Computed values

According to r2SCAN meta-GGA, monoclinic K₂Ag₂PbF₆ (C2/m, No. 12) has a ΔE(VB1–VB2) of 0.23 eV.

At the r2SCAN meta-GGA level, TiMnCo2 (P4/mmm) shows a K_0 of 169 GPa.